| Crystal | Case | Functional | Remark | Result |
|---|---|---|---|---|
| the gas-phase reaction Ir(Me-amd)(chd) + NH3 → Ir(NH2)(chd) + HMe-amd | Me-amd: N,N'-dimethylacetamidinato, chd: 1,3-cyclohexadiene | ωB97M(2)//PBE0-D3(BJ) | not checked against measurements | heat of reaction at 298 K (ΔH, negative if exothermic) 96.1 kJ mol⁻¹ |
| gas-phase oxidative addition Rh(C2H4)Cp + CH3CH2I → Rh(C2H4)(C2H5)CpI | - | PW6B95-D3(BJ)//ωB97X-D3(BJ) | the same calculation in ωB97M-V missed its lab check on transition metals' reaction enthalpies | heat of reaction ΔH at 298 K -146.1 kJ mol⁻¹ |
| the gas-phase reaction MoO2Br2 + SiH3OH → MoO2(OSiH3)Br + HBr | second reactant: a molecular model of a lone silanol, in its smallest model; surface modeled: silica | r2SCAN-D4//ωB97X-D3(BJ) | not checked against measurements | heat of reaction ΔH at 298 K 4.0 kJ mol⁻¹ |
| gas-phase silylation Pt(MeCp)(CH3)3 + SiH4 → Pt(MeCp)(SiH3)(CH3)2 + CH4 | - | PW6B95-D3(BJ)//ωB97X-D3(BJ) | not checked against measurements | heat of reaction ΔH at 298 K -126.2 kJ mol⁻¹ |